Calculated properties

We ran ωB97X-D3(BJ) on Rh(OH)2Cl + H2O → Rh(OH)3 + HCl (gas-phase protonolysis) and found that its activation entropy ΔS‡ at 298 K and 1 bar for the singlet pathway from isolated reactants is -147.5 J/(mol K) and its ZPE contribution to ΔH‡ relative to the separated reactants on the singlet surface is -5.2 kJ/mol.

When the gas-phase protolysis Cu(P(CH3)3)Cp + HI → Cu(P(CH3)3)I + CpH is calculated with ωB97X-D3(BJ), the activation entropy ΔS‡ at 298 K and 1 bar for the singlet pathway from isolated reactants is -154.5 J/(mol K) and the ZPE contribution to ΔH‡ relative to the separated reactants on the singlet surface is 1.5 kJ/mol.